Crystal, Symmetry, Theory, Average distance from the Ru site to its 10 nearest neighbors [Å]
WRuSiGe3, Cm, r2SCAN, 2.662